DFT results

RbO<sub>3</sub>(001) (P2<sub>1</sub>/c, monoclinic), film thickness 11.2 Å
functional: hybrid DFT (HSE06)
E<sub>vac</sub> − E<sub>VBM</sub>: 4.71 eV

Cs2TlAs (P21/m), (010) surface, 5.0 Å film
functional: HSE12s
E<sub>vac</sub> − E<sub>VBM</sub>: 1.71 eV